First-principles data

We ran r2SCAN on the Cu₂BeGeS₄ (111) surface [I4̄2m, no. 121] (remark: may be polar) and found that its surface energy σ is 0.56 J/m2.
We ran r²SCAN+rVV10 on the Ti₃Ru₃AsP₂ (213̄1) surface [P6̄, no. 174] and found that its surface energy σ is 2.18 J/m2.
We ran r2SCAN on the IrGaSi₆ (0001) surface [R3̄m, no. 166] and found that its surface energy σ is 1.14 J/m2.
When the CrNi (112) surface [P4/mmm, no. 123] is calculated with r2SCAN, the surface energy σ is 2.52 J/m2.
When the Nb₄As₃Se (112̄0) surface [P6̄m2, no. 187] is calculated with r2SCAN, the surface energy σ is 1.82 J/m2.
We ran r²SCAN+rVV10 on the TlPbF₃ (010) surface [Pnma, no. 62] and found that its surface energy σ is 0.16 J/m2.
We ran r2SCAN on the Ag₂Zn₂ThSiO₄(AsO₄)₂ (111̄) surface [C2/c, no. 15] and found that its surface energy σ is 0.77 J/m2.
We ran r2SCAN on the RuTeSe (110) surface [Pmn2₁, no. 31] and found that its surface energy σ is 0.78 J/m2.